First-principles data

formula, symmetry, theory, average Bader volume per K atom [Å3], average Bader volume per Mn atom [Å3], average Bader volume per Np atom [Å3], average Bader volume per O atom [Å3]
K4 Mn1 Np3 O12, Im-3m, r2SCAN+U, 17.8, 10.8, 13.8, 14.7